Simulation summary

Formula & Space group & Case & Method & Remark & Result \\
\hline
Sc$_{3}$CoRu$_{2}$ & Cmmm & - & r²SCAN & - & fractional change in magnetic moment per fractional change in volume 2.01; B 130 GPa \\
Cs2Li2CeO4 & C2/m & - & r²SCAN & - & enthalpy of formation -2.36 eV atom⁻¹ \\
Sc$_{8}$C$_{4}$N & R$\bar{3}$m & - & r²SCAN & - & solar absorptance of an opaque sample 60 %; daylight transmittance of a 10 nm film 35 %; width of the photon-energy range with hyperbolic dispersion 0.00 eV; average interband ε₂ between 800 and 2500 nm 13 \\
Mg$_{2}$NiIrO$_{6}$ & P2$_{1}$/c & - & r2SCAN+U & - & volume per atom 9.9 A^3/atom \\
KPaTiO$_{5}$ & C2/c & - & r²SCAN & - & VB1–VB2 splitting 0.30 eV \\
Y$_{2}$Au$_{4}$InGa$_{3}$ & P$\bar{4}$m2 & - & r²SCAN & - & modulus of rigidity (G) 27.8 GPa; elastic modulus 76.6 GPa; Poisson's ratio ν 0.38; theoretical density 10.5 g/cc; B 103 GPa; universal anisotropy index (5G_V/G$_{R}$ + K$_{V}$/K$_{R}$ − 6) 0.17 \\
SrCa$_{2}$TeO$_{6}$ & P2$_{1}$/c & - & r²SCAN & - & elastic constant C$_{44}$ 55.1 GPa; elastic constant C$_{55}$ 63.3 GPa; elastic constant C$_{66}$ 58.0 GPa; elastic constant C$_{15}$ -4.9 GPa; elastic constant C$_{25}$ -11.8 GPa; elastic constant C$_{35}$ 19.1 GPa \\
Hf4AuInN2 & P-6m2 & - & r²SCAN & - & Hf 5d electron count per atom (filled states) 2.8; centroid of the occupied Hf 5d PDOS (E$_{F}$ = 0) -3.02 eV; Au 5d electron count per atom (filled states) 9.5; centroid of the occupied Au 5d PDOS (E$_{F}$ = 0) -4.87 eV; In 5s electron count per atom (filled states) 1.1; centroid of the occupied In 5s PDOS (E$_{F}$ = 0) -5.86 eV \\
YMg & P4/nmm & - & r²SCAN & - & mean atoms-in-molecules (AIM) charge on Mg -0.46 e \\
CrTi$_{3}$(PO$_{4}$)$_{6}$ & R3 & - & r²SCAN & - & CBM effective mass 30.00 m_0 \\
C$_{10}$H$_{20}$O$_{2}$Si & P$\bar{1}$ & - & r2SCAN+rVV10 & - & E$_{hull}$ 123 meV/atom; cohesive energy E$_{c}$ 4.42 eV atom⁻¹; theoretical density 1.30 g/cc \\
La8Si3Sb3 & C2 & - & r2SCAN+rVV10 & - & minimum lanthanum–silicon bond distance d$_{min}$ 3.05 Å; minimum lanthanum–antimony bond distance d$_{min}$ 3.19 Å \\
Ba2Mn2AlF11 & P32 & - & r2SCAN+U & - & electron effective mass for density of states calculations 0.40 m_0; effective DOS N$_{c}$ (T = 300 K) 6.3e+18 cm^-3; energy separation to the next conduction band of the same spin 0.41 eV; exchange splitting between the conduction band minima of the two spin channels 0.07 eV; hole DOS effective mass 13 m_0; hole effective density of states (Nv) at room temperature 1.2e+21 cm^-3 \\
CuMg$_{14}$NiO$_{16}$ & P4/mmm & - & HSE06 & - & largest magnitude of the magnetisation integrated over one Ni-centred atomic sphere 1.69 μ_B; largest magnitude of the magnetisation integrated over one Cu-centred atomic sphere 0.75 μ_B \\
SrWON$_{2}$ & Pmc2$_{1}$ & - & r²SCAN & - & main component V$_{zz}$ of the EFG tensor at Sr -2.28 ×10²¹ V/m²; electric field gradient asymmetry η at the strontium nucleus 0.04; magnitude of the Sr quadrupole coupling constant 16.8 MHz; highest zero-field quadrupole resonance frequency of the Sr nuclei 2.80 MHz; main component V$_{zz}$ of the EFG tensor at W -33.3 ×10²¹ V/m²; electric field gradient asymmetry η at the tungsten nucleus 0.76 \\
VMn$_{5}$Ga$_{4}$ & P4/mmm & - & r²SCAN & metallic, and in good metals electrons carry most of the heat & K/G 1.92; longitudinal sound velocity 4.46 km/s; transverse sound velocity 2.47 km/s; mean sound speed 2.76 km/s; Θ$_{D}$ 338 K; minimal lattice thermal conductivity (k$_{min}$) 0.89 W m⁻¹ K⁻¹ \\
CsBiHgCl$_{6}$ & P312 & - & r2SCAN+rVV10 & - & calculated spin-orbit-corrected direct band-gap energy 3.32 eV \\
FeNiIrZn & I$\bar{4}$m2 & - & r²SCAN & - & Fe 3d contribution to N(E$_{F}$) in states per eV per Fe atom 0.35; Ni 3d contribution to N(E$_{F}$) in states per eV per Ni atom 0.44; Ir 5d contribution to N(E$_{F}$) in states per eV per Ir atom 0.30; Zn 3d contribution to N(E$_{F}$) in states per eV per Zn atom 0.011 \\
Y$_{5}$Al$_{4}$ & C2/m & - & r²SCAN & - & total magnetic moment per atom 0.14 μB per atom \\
Zr$_{2}$CoNi & P2$_{1}$/m & - & r²SCAN & - & mean atoms-in-molecules (AIM) charge on Zr 1.39 e; mean atoms-in-molecules (AIM) charge on Co -1.38 e; mean atoms-in-molecules (AIM) charge on Ni -1.39 e \\
AcCu$_{2}$GeSi & I4mm & - & r²SCAN & - & electronic density of states N(E$_{F}$) with SO coupling 0.29 per eV per atom \\
Sr$_{2}$MnZrS$_{5}$ & Cmc2$_{1}$ & - & HSE06 & - & calculated minimum direct energy gap 1.79 eV \\
Sr$_{3}$YFeO$_{6}$ & R$\bar{3}$c & - & r2SCAN+U & - & mean atomic spin moment of iron including its induced spin density 5 μ_B \\
Ga$_{2}$Al$_{2}$GeO$_{8}$ & C2/m & - & r²SCAN & - & minimum aluminum–oxygen bond distance d$_{min}$ 1.75 Å; minimum germanium–oxygen bond distance d$_{min}$ 1.84 Å; minimum gallium–oxygen bond distance d$_{min}$ 1.91 Å \\
EuSb2O4Cl & P4/mmm & - & r²SCAN & - & E$_{hull}$ 33 meV/atom; cohesive energy E$_{c}$ 4.47 eV atom⁻¹; theoretical density 6.43 g/cc; formation energy per atom including spin-orbit coupling -1.976 eV atom⁻¹ \\
Ti$_{8}$ZnC$_{4}$ & C2/m & - & r²SCAN & - & volume per atom 13.4 A^3/atom \\
Sc3TaPd12 & P4/mmm & - & r²SCAN & - & NN Pd–Pd separation 2.74 Å; minimum tantalum–palladium bond distance d$_{min}$ 2.74 Å; minimum scandium–palladium bond distance d$_{min}$ 2.75 Å \\
C$_{12}$H$_{14}$N$_{4}$ & P$\bar{1}$ & - & r2SCAN+rVV10 & - & dE_g/dP -119 meV/GPa; calculated V(dE_g/dV) 1.98 eV; calculated change in the smallest direct energy gap per unit volumetric strain 2.17 eV; B 16.7 GPa \\
V$_{2}$MoSe$_{6}$ & C2/m & - & r2SCAN+rVV10 & - & N(E$_{F}$) 0.18 per eV per atom \\
Ag4AsSe5 & I4 & - & r²SCAN & - & reflectance at 450 nm 44 %; reflectance at 550 nm 35 %; reflectance at 633 nm 32 %; reflectance at 650 nm 32 % \\
Cs$_{2}$Li$_{2}$B$_{2}$P$_{4}$O$_{15}$ & P$\bar{1}$ & - & r2SCAN shifted to the HSE06 gap & - & refractive index at 589 nm in a direction 21° from the b axis 1.56; refractive index at 51° from [001] at a wavelength of 589 nm 1.56; RI at 589 nm (vibration direction 48° from a) 1.57 \\
Ta$_{7}$Ir$_{6}$B$_{8}$ & P6/m & 193Ir Mössbauer resonance & r²SCAN & - & δ(Ir) relative to metallic Ir 0.38 mm/s \\